DFT results

We ran r2SCAN meta-GGA on Ti3VN5 (Cm, #8) and found that its largest atomic moment is 0.77 μB, its magnetisation is 0.00 T, its size of the spin polarisation at Fermi level is 0.00 % and its lead of parallel spins over the best other order is -31.1 meV per magnetic atom.